DFT results

Experiment gives SiSSe (phase not stated) a density of 2.67 g/cm³ (orthorhombic, shock-synthesised, X-ray density). At the HSE06+D3 level, SiSSe (space group P21/c) shows a lattice constant a of 6.761 Å, a b-axis length of 7.841 Å, a unit-cell parameter c of 6.182 Å, a crystallographic density D<sub>x</sub> of 2.946 g cm⁻³, an average nearest-neighbor distance ⟨d<sub>NN</sub>⟩ of 2.175 Å and an angle β between the conventional lattice vectors a and c of 106.8 deg. According to DFT-LDA, V3CuN (space group Pm-3m) (remark: without LO-TO splitting) has a highest Γ-point phonon frequency of 802 cm^-1. At the PET-MAD-S 1.6 (machine-learned potential) level, SbGa<sub>3</sub>N<sub>2</sub>As<sub>2</sub> (space group Cm, #8) (at 3 GPa) shows a volume per atom of 17.8 Å³ per atom. At the r2SCAN meta-GGA level, Ir<sub>2</sub>Na<sub>2</sub>Rb<sub>3</sub>KBr<sub>12</sub> (space group Cm, #8) shows a lattice constant a of 18.91 Å, a b-axis length of 7.414 Å, a unit-cell parameter c of 12.84 Å, a crystallographic density D<sub>x</sub> of 4.227 g cm⁻³, an average nearest-neighbor distance ⟨d<sub>NN</sub>⟩ of 2.750 Å and an angle β between the conventional lattice vectors a and c of 132.7 deg.